Calculated properties

Task: estimate the transition-state theory on r²SCAN+rVV10 result for an adsorbed Mn monomer at a type-B step (triangular microfacet) on Ir(111) (remark: this method missed its lab check on barriers).
Answer: rate constant k(25 °C) per path for terrace hops 1.9e+09 s⁻¹, rate constant k(100 °C) per path for terrace hops 8e+09 s⁻¹, rate constant k(250 °C) per path for terrace hops 4.1e+10 s⁻¹ and rate constant k(400 °C) per path for terrace hops 1e+11 s⁻¹

Task: estimate the transition-state theory on PBEsol result for a single Ag adatom at a B step (with a triangular microfacet) of Pt(111) (remark: the same calculation in r2SCAN+rVV10 missed its lab check on barriers; only a scale, as the barrier is under 3 kT).
Answer: rate constant k(250 °C) per path for terrace hops 1.1e+11 s⁻¹ and rate constant k(400 °C) per path for terrace hops 2e+11 s⁻¹

Task: estimate the transition-state theory on r²SCAN+rVV10 with PBEsol's prefactor result for a single adatom of Ag at a step of type A (square microfacet) on Pd(111) (remark: this method missed its lab check on barriers; the slab's magnetism may be an artefact; only a scale, as the barrier is under 3 kT).
Answer: rate constant k(100 °C) per path for terrace hops 8.4e+10 s⁻¹, rate constant k(250 °C) per path for terrace hops 1.9e+11 s⁻¹ and rate constant k(400 °C) per path for terrace hops 3e+11 s⁻¹